Simulation summary

| Compound | System | Theory | Remark | Quadrupole coupling C_Q of ¹⁷O [MHz] | Field-gradient asymmetry η |
|---|---|---|---|---|---|
| reduced-density amorphous InGaZnO4 (ρ = 4.75 g cm⁻³) | O atom (bonded to 1 In, 1 Ga and 1 Zn; 2.76 Å from the defect) at an O vacancy holding two H (charge 0; as two H on metals; the missing O was bonded to 2 In, 1 Ga and 1 Zn; nearest metals In at 2.0 Å, Ga at 2.3 Å, In at 2.5 Å, Zn at 2.5 Å and Zn at 3.4 Å) | DFT (r2SCAN) | such values missed their lab check; a learned potential made the glass | 5.07 | 0.07 |